Calculated properties

1. Sm3GaC in Pnma: r2SCAN meta-GGA average volume per atom 24 Å³ per atom